## Sn$_{3}$Si$_{2}$ (No. 166)
optB88-vdW results
electronic density of states near the Fermi level (within about 0.2 eV): 0.058 states/eV per atom

## NbTiSiGe$_{3}$ (No. 5)
r2SCAN results
electronic density of states near the Fermi level (within about 0.2 eV): 0.314 states/eV per atom
direction-averaged ω$_{p}$: 4.261 eV
orientationally averaged ρλ figure of merit: 19.16 10⁻¹⁶ Ω m²

## Mg$_{2}$Y$_{3}$Al (No. 164)
HSE06 results
electronic density of states near the Fermi level (within about 0.2 eV): 0.693 states/eV per atom
G$_{H}$: 35.72 GPa
Hill Young's modulus E$_{H}$: 87.10 GPa
elastic stiffness constant C$_{11}$: 116.0 GPa
elastic stiffness constant C$_{12}$: 27.80 GPa
elastic stiffness constant C$_{13}$: 12.74 GPa

## Mo$_{2}$P$_{3}$ (No. 187)
HISS+SOC results
electronic density of states near the Fermi level (within about 0.2 eV): 0.143 states/eV per atom

## Ta2Ni3Ir (R-3m), on the lattice of Ta2CoNi3
r²SCAN-L results
electronic density of states near the Fermi level (within about 0.2 eV): 1.079 states/eV per atom

## TiTaNb2 (F-43m)
r2SCAN results
electronic density of states near the Fermi level (within about 0.2 eV): 1.694 states/eV per atom
average v$_{F}$: 4.232 10⁵ m/s

## TaNbPt$_{3}$ (No. 63)
WC results
remark: doubtful
electronic density of states near the Fermi level (within about 0.2 eV): 0.617 states/eV per atom

## In$_{4}$Sb$_{3}$As (No. 156)
r2SCAN results
electronic density of states near the Fermi level (within about 0.2 eV): 0.030 states/eV per atom

## Sr$_{2}$IrCuC (No. 123)
LDA results
electronic density of states near the Fermi level (within about 0.2 eV): 0.366 states/eV per atom

## zirconium monoxide (No. 189), at the lattice parameters of TiO
HSE06 results
electronic density of states near the Fermi level (within about 0.2 eV): 0.029 states/eV per atom

## dinickel germanide (No. 194), biaxially strained by +2% in the (0001) plane, cell otherwise fixed
HSE06 results
electronic density of states near the Fermi level (within about 0.2 eV): 0.432 states/eV per atom
strain energy: 13.86 meV/atom
half-trace of the in-plane stress tensor (compression negative): 9.065 GPa

## Y$_{2}$RhPd (No. 225)
vdW-DF3-opt2 results
electronic density of states near the Fermi level (within about 0.2 eV): 0.526 states/eV per atom
average v$_{F}$: 6.425 10⁵ m/s

## MgRuGa (No. 47), +0.8% biaxial strain parallel to (100)
LDA (VWN) results
electronic density of states near the Fermi level (within about 0.2 eV): 0.624 states/eV per atom
average v$_{F}$: 4.340 10⁵ m/s

## 2H-gold, +0.5% uniaxial strain parallel to [11$\bar{2}$0]
r²SCAN+D3(BJ) results
electronic density of states near the Fermi level (within about 0.2 eV): 0.277 states/eV per atom
average v$_{F}$: 13.98 10⁵ m/s

## Ti$_{3}$WC$_{4}$ (No. 166)
PBEsol results
electronic density of states near the Fermi level (within about 0.2 eV): 0.278 states/eV per atom

## TaWZr$_{2}$C$_{4}$ (No. 25)
HSE12s+SOC results
electronic density of states near the Fermi level (within about 0.2 eV): 0.476 states/eV per atom